First-principles data

HSE12 predicts that Sn2AuNi2 [P3m1] has a computed band gap of 0.00 eV. GGA-PBEsol predicts that InAgSiS4 [I-4] has an elastic Debye temperature of 266.5 K. Experiment gives CdO (rock salt, Fm-3m) a smallest direct gap of 2.3 eV. PBE0 predicts that CdO [R3m] has a computed smallest direct gap of 1.742 eV. HSE predicts that Cd3Mg3Se2Te4 [P3m1] has a lattice constant a of 4.498 Å, a lattice constant c of 21.95 Å, a density of 4.657 g/cm³ and a mean distance to the nearest neighbour of 2.717 Å. SevenNet-0 (machine-learned potential) gives GaZr2C MAX phase a lowest optical phonon at the zone centre (negative if imaginary) of 48.34 cm⁻¹. PBEsol+D3(BJ) predicts that AuCsS [Cmcm] has a volume of 29.7 Å³ per atom. r²SCAN predicts that Al4InP5 [I-4m2] has an energy of formation of -0.66 eV per atom. r²SCAN predicts that Sr2Ba2AsSbBr2 [P2/m] has a highest zone-centre vibration of the computed cell of 145.1 cm⁻¹ and an energy of mixing from Sr4AsSbBr2 and Ba4AsSbBr2 in the P2/m structure of 19.99 meV/atom. optB88-vdW gives Sc2CuLiSe4 [I-42m] (remark: without LO-TO splitting) a top optical phonon of 324 cm⁻¹. GGA-PBEsol gives IrBaGe [P4/nmm] ((001)-plane biaxial strain: +3%) (remark: doubtful) an energy relative to the unstrained cell of 13.98 meV/atom. r2SCAN+rVV10 gives Al2In6O [Fm-3m] a density of states within about 0.2 eV of the Fermi level of 0.415 states/eV per atom. r²SCAN predicts that AgHg2InSe4 [I-42m] (-3% biaxial strain in the (001) plane) (remark: without LO-TO splitting) has a top optical phonon of 206 cm⁻¹. GGA-PBEsol predicts that GaInB2N4 [R3m] has an elastic constant C13 of 112.8 GPa, an elastic constant C33 of 612.7 GPa, an elastic constant C44 of 72.95 GPa, a Poisson's ratio (Hill average) of 0.384 and a Vickers hardness (empirical estimate) of 8.156 GPa. rSCAN gives CdRbP [P4/nmm] (remark: doubtful: it includes the strain energy of another functional's geometry) an energy of formation of -0.44 eV per atom. GGA-PBEsol predicts that chi-Co3W ((0001)-plane biaxial strain: -2%) (remark: without LO-TO splitting) has a top optical phonon of 335 cm⁻¹. r2SCAN+SOC gives HfZrTiN2 [R3m] a density of states within about 0.2 eV of the Fermi level of 0.345 states/eV per atom. r²SCAN predicts that Cu2Nb3 [I4/mmm] (using the V3Cu2 cell parameters) has a resistivity at 300 K of 16.3 μΩ cm. MACE-MPA-0 (machine-learned potential) gives Ni2Nb2Y [I4/mmm] an elastic constant C11 of 119.5 GPa, an elastic constant C12 of 132.1 GPa, an elastic constant C13 of 108.9 GPa, an elastic constant C33 of 177.6 GPa and an elastic constant C44 of 39.74 GPa. r²SCAN gives MoWSi2C4 [P3m1] (remark: without LO-TO splitting) a top optical phonon of 821 cm⁻¹. GGA-PBEsol gives marcasite OsN2 a lowest optical phonon at the zone centre (negative if imaginary) of 173.3 cm⁻¹. r²SCAN predicts that Mg2GeSiAs4 [I-4] (using the Mg2SnSiAs4 cell parameters) (remark: without LO-TO splitting) has a top optical phonon of 355 cm⁻¹. GGA-PBEsol gives TiHfZnMgN4 [P2/m] ((001)-plane biaxial strain: +1.2%) (remark: without LO-TO splitting) a top optical phonon of 673 cm⁻¹. HISS predicts that AlB2-type CaSi2 (10 GPa) has a lowest optical phonon at the zone centre (negative if imaginary) of -48.46 cm⁻¹. GFN1-xTB (tight binding) predicts that SiGe7 [P-4m2] (under uniaxial strain of -1% in the [110] direction) has a volume of 24.0 Å³ per atom.